[r2SCAN+U+rVV10] Ba4Fe6O12Se [I-43m]: magnetic moment per atom = 0.0 μB per atom
[DFT-r2SCAN] full-Heusler Ni2HfSn [No. 225]: magnetic moment per atom = 0.0 μB per atom
[r2SCAN+U+rVV10] calcium molybdenum oxide (Ca2Mo3O8) [No. 2]: magnetic moment per atom = 0.2 μB per atom
[DFT-r2SCAN] Ba10(O2)(PO4)6 [No. 2]: magnetic moment per atom = 0.0 μB per atom
[DFT-r2SCAN] Y4RhSn4 intermetallic [No. 12]: magnetic moment per atom = 0.0 μB per atom
[DFT-r2SCAN] hafnium molybdenum oxide (HfMo2O8) [No. 148]: magnetic moment per atom = 0.0 μB per atom
[DFT-PBEsol] Zr5TiGeN2Te [No. 59]: magnetic moment per atom = 0.0 μB per atom
[DFT-r2SCAN] potassium niobium fluoride (K2NbF7) [No. 14]: magnetic moment per atom = 0.0 μB per atom